Calculated properties

Formula; Space group; Method; Shear modulus (Hill average) [GPa]; Young's modulus (Hill average) [GPa]; Elastic constant C11 [GPa]; Elastic constant C12 [GPa]; Elastic constant C13 [GPa]; Elastic constant C33 [GPa]
rhombohedral Hf3Si3N8; R3, rhombohedral; PET-OMat-S+D3(BJ) (machine-learned potential); 81.26; 207.4; 238.2; 93.42; 94.88; 371.4